Simulation summary

ilmenite AgBiO3 (-1.6% biaxial strain in the (0001) plane) was studied in PET-OMAD-S (machine-learned potential), where its energy relative to the unstrained cell equals 4.018 meV/atom and its mean in-plane stress, positive in tension equals -2.795 GPa. SrBaRu2O6 in #123 (-1.5% biaxial strain in the (001) plane) was studied in MACE-MPA-0 (machine-learned potential), where its energy relative to the unstrained cell equals 4.086 meV/atom and its mean in-plane stress, positive in tension equals -3.433 GPa. Within PBEsol, BaSrTi2O6 in #38 (-1.5% uniaxial strain along [001]) is found to have an energy relative to the unstrained cell of 2.083 meV/atom and a uniaxial stress, positive in tension of -3.444 GPa. zinc-blende GaSb (+2% biaxial strain in the (001) plane) was studied in SevenNet-l3i5 (machine-learned potential), where its energy relative to the unstrained cell equals 3.210 meV/atom and its mean in-plane stress, positive in tension equals 0.868 GPa. Within PBEsol, Ta2O5 in Pbam (-3% biaxial strain in the (001) plane, other dimensions held) is found to have an energy relative to the unstrained cell of 8.934 meV/atom and a mean in-plane stress, positive in tension of -2.619 GPa. Within PBE+D3(BJ), AlBNAs in #187 (+2% uniaxial strain along [11-20], other dimensions held) is found to have an energy relative to the unstrained cell of 7.133 meV/atom and a uniaxial stress, positive in tension of 7.840 GPa. ordered Sn0.5Ge0.5Te in #123 (+1% biaxial strain in the (001) plane) was studied in AM05, where its energy relative to the unstrained cell equals 2.547 meV/atom and its mean in-plane stress, positive in tension equals 1.391 GPa. Al5GaN6 in #157 (-3% uniaxial strain along [0001]) was studied in PBEsol, where its energy relative to the unstrained cell equals 9.468 meV/atom and its uniaxial stress, positive in tension equals -9.079 GPa. Within SevenNet-0 (machine-learned potential), cubic Laves phase HfZn2 (+1.5% shear strain between [001] and [110]) is found to have an energy relative to the unstrained cell of 0.333 meV/atom and a shear stress of 0.431 GPa. Within PET-OMat-S (machine-learned potential), Fe3CoPt4 in C2/m (-0.5% uniaxial strain along [001]) is found to have an energy relative to the unstrained cell of 0.251 meV/atom and a uniaxial stress, positive in tension of -1.207 GPa. ZrSe2 in P-3m1 (-2% uniaxial strain along [1-100]) was studied in MACE-MPA-0+D3(BJ) (machine-learned potential), where its energy relative to the unstrained cell equals 3.236 meV/atom and its uniaxial stress, positive in tension equals -2.134 GPa. chernovite-(Y) (YAsO4) (+1.6% uniaxial strain along [100]) was studied in PET-MAD-S 1.6+D3(BJ) (machine-learned potential), where its energy relative to the unstrained cell equals 2.224 meV/atom and its uniaxial stress, positive in tension equals 3.339 GPa.